Simulation summary

[r2SCAN meta-GGA] ErPd3S4 [Pm-3n, cubic]: superconducting gap Δ neglecting 4f magnetic moments = 0.33 meV, relative spread of the superconducting gap, neglecting 4f magnetic moments = 35 %, London magnetic penetration depth with 4f moments neglected = 98 nm, coherence length in the absence of 4f local moments = 110 nm, phonon-enhanced Sommerfeld coefficient = 17 mJ/(K² mol of formula units), sum of the spin-up and spin-down DOS at the Fermi energy = 0.58 per eV per atom
[r2SCAN meta-GGA] Tm3Ni6Ga2 [Im-3m, cubic]: superconducting gap Δ neglecting 4f magnetic moments = 0.022 meV, London magnetic penetration depth with 4f moments neglected = 100 nm, coherence length in the absence of 4f local moments = 1600 nm, phonon-enhanced Sommerfeld coefficient = 19 mJ/(K² mol of formula units), sum of the spin-up and spin-down DOS at the Fermi energy = 0.55 per eV per atom, ωp = 2.2 eV
[r2SCAN meta-GGA] NdPdGe2 [Cmcm, orthorhombic]: superconducting gap Δ neglecting 4f magnetic moments = 0.18 meV, relative spread of the superconducting gap, neglecting 4f magnetic moments = 38 %, London magnetic penetration depth with 4f moments neglected = 53 nm, coherence length in the absence of 4f local moments = 550 nm, phonon-enhanced Sommerfeld coefficient = 4.7 mJ/(K² mol of formula units), sum of the spin-up and spin-down DOS at the Fermi energy = 0.32 per eV per atom
[r2SCAN meta-GGA] Er3Ni6Ga2 [Im-3m, cubic]: superconducting gap Δ neglecting 4f magnetic moments = 0.082 meV, London magnetic penetration depth with 4f moments neglected = 110 nm, coherence length in the absence of 4f local moments = 390 nm, phonon-enhanced Sommerfeld coefficient = 22 mJ/(K² mol of formula units), sum of the spin-up and spin-down DOS at the Fermi energy = 0.59 per eV per atom, ωp = 2.2 eV
[r2SCAN meta-GGA] Sm2InGe2 [P4/mbm]: superconducting gap Δ neglecting 4f magnetic moments = 0.18 meV, relative spread of the superconducting gap, neglecting 4f magnetic moments = 64 %, London magnetic penetration depth with 4f moments neglected = 70 nm, coherence length in the absence of 4f local moments = 400 nm, phonon-enhanced Sommerfeld coefficient = 7.4 mJ/(K² mol of formula units), sum of the spin-up and spin-down DOS at the Fermi energy = 0.41 per eV per atom
[r2SCAN meta-GGA] Tm2Au2Sn [P42/mnm, tetragonal]: superconducting gap Δ neglecting 4f magnetic moments = 0.025 meV, London magnetic penetration depth with 4f moments neglected = 71 nm, coherence length in the absence of 4f local moments = 3300 nm, phonon-enhanced Sommerfeld coefficient = 4.8 mJ/(K² mol of formula units), sum of the spin-up and spin-down DOS at the Fermi energy = 0.29 per eV per atom, ωp = 3.3 eV
[r2SCAN meta-GGA] ErPdIn [P-62m, hexagonal]: superconducting gap Δ neglecting 4f magnetic moments = 0.41 meV, relative spread of the superconducting gap, neglecting 4f magnetic moments = 39 %, London magnetic penetration depth with 4f moments neglected = 66 nm, coherence length in the absence of 4f local moments = 120 nm, phonon-enhanced Sommerfeld coefficient = 9.8 mJ/(K² mol of formula units), sum of the spin-up and spin-down DOS at the Fermi energy = 0.81 per eV per atom
[r2SCAN meta-GGA] TbPdTl [P-62m, hexagonal]: superconducting gap Δ neglecting 4f magnetic moments = 0.39 meV, relative spread of the superconducting gap, neglecting 4f magnetic moments = 57 %, London magnetic penetration depth with 4f moments neglected = 72 nm, coherence length in the absence of 4f local moments = 110 nm, phonon-enhanced Sommerfeld coefficient = 10 mJ/(K² mol of formula units), sum of the spin-up and spin-down DOS at the Fermi energy = 0.86 per eV per atom
[r2SCAN meta-GGA] TbCoSi3 [I4mm]: superconducting gap Δ neglecting 4f magnetic moments = 0.016 meV, London magnetic penetration depth with 4f moments neglected = 56 nm, coherence length in the absence of 4f local moments = 5700 nm, phonon-enhanced Sommerfeld coefficient = 4.6 mJ/(K² mol of formula units), sum of the spin-up and spin-down DOS at the Fermi energy = 0.29 per eV per atom, ωp = 4.1 eV
[r2SCAN meta-GGA] SmNi2As2 [P4/nmm]: superconducting gap Δ neglecting 4f magnetic moments = 0.095 meV, relative spread of the superconducting gap, neglecting 4f magnetic moments = 150 %, London magnetic penetration depth with 4f moments neglected = 60 nm, coherence length in the absence of 4f local moments = 820 nm, phonon-enhanced Sommerfeld coefficient = 5.7 mJ/(K² mol of formula units), sum of the spin-up and spin-down DOS at the Fermi energy = 0.33 per eV per atom
[r2SCAN meta-GGA] DyMg [Pm-3m]: superconducting gap Δ neglecting 4f magnetic moments = 0.13 meV, London magnetic penetration depth with 4f moments neglected = 60 nm, coherence length in the absence of 4f local moments = 380 nm, phonon-enhanced Sommerfeld coefficient = 9.3 mJ/(K² mol of formula units), sum of the spin-up and spin-down DOS at the Fermi energy = 1.30 per eV per atom, ωp = 4.1 eV
[r2SCAN meta-GGA] NdIrGe [Pnma, orthorhombic]: superconducting gap Δ neglecting 4f magnetic moments = 0.31 meV, relative spread of the superconducting gap, neglecting 4f magnetic moments = 26 %, London magnetic penetration depth with 4f moments neglected = 68 nm, coherence length in the absence of 4f local moments = 180 nm, phonon-enhanced Sommerfeld coefficient = 6.3 mJ/(K² mol of formula units), sum of the spin-up and spin-down DOS at the Fermi energy = 0.55 per eV per atom
[r2SCAN meta-GGA] ZrNiAl-type TbPdAl: superconducting gap Δ neglecting 4f magnetic moments = 0.097 meV, London magnetic penetration depth with 4f moments neglected = 63 nm, coherence length in the absence of 4f local moments = 620 nm, phonon-enhanced Sommerfeld coefficient = 6.6 mJ/(K² mol of formula units), sum of the spin-up and spin-down DOS at the Fermi energy = 0.63 per eV per atom, ωp = 3.8 eV
[r2SCAN meta-GGA] TbRhSn [P-62m, hexagonal]: superconducting gap Δ neglecting 4f magnetic moments = 0.23 meV, relative spread of the superconducting gap, neglecting 4f magnetic moments = 260 %, London magnetic penetration depth with 4f moments neglected = 77 nm, coherence length in the absence of 4f local moments = 220 nm, phonon-enhanced Sommerfeld coefficient = 6.7 mJ/(K² mol of formula units), sum of the spin-up and spin-down DOS at the Fermi energy = 0.56 per eV per atom